First-principles data

LaNbO₄ (space group I4₁/amd) by r2SCAN+rVV10 -> heat of formation -3.4 eV/atom
MgY₄Zn₂Al (space group R3̄m) by PET-OMAD-S (machine-learned potential) -> heat of formation -0.3 eV/atom
TaTiSi (space group Cmcm) by DFT-r2SCAN -> heat of formation -0.5 eV/atom
LaYCu₄ (space group F4̄3m) by vdW-DF-cx (remark: doubtful: it includes the strain energy of another functional's geometry) -> heat of formation -0.1 eV/atom
ZrTiPdPtSi₂ (space group I2₁2₁2₁) by DFT-PBEsol -> heat of formation -0.9 eV/atom
Al₃NP₂ (space group P6₃mc) by r2SCAN+D4 -> heat of formation -0.8 eV/atom
W7Cu (space group C2/m) by SevenNet-0 (machine-learned potential) -> heat of formation 0.1 eV/atom
ordered Ge₀.₂₅Sn₀.₇₅ (space group Cmme) by DFT-HSE06 -> heat of formation 0.1 eV/atom
Co₂TaAl₃ (space group Cmmm) by DFT-r2SCAN -> heat of formation -0.2 eV/atom
ordered InP₀.₂₅As₀.₂₅Sb₀.₅ (space group Pmm2) by PET-OMat-S+D3(BJ) (machine-learned potential) -> heat of formation -0.1 eV/atom
ordered Sn₀.₅Ge₀.₅Se (space group Cm) by r2SCAN+rVV10 -> heat of formation -0.2 eV/atom
W2P (space group I4/mcm) by PET-OMat-S (machine-learned potential) -> heat of formation 0.0 eV/atom
MgGa₂Te₄ (space group R3̄m) by HSE06+D3(BJ) -> heat of formation -0.5 eV/atom
SrSn₂SbAs (space group C2/m) by r2SCAN+rVV10 -> heat of formation -0.6 eV/atom
Sc₂Se₃ (space group P2₁/m) by DFT (LDA) -> heat of formation -1.7 eV/atom
ordered LaOBr₀.₂₅Cl₀.₂₅I₀.₅ (space group I4mm) by DFT-HSE06 -> heat of formation -3.1 eV/atom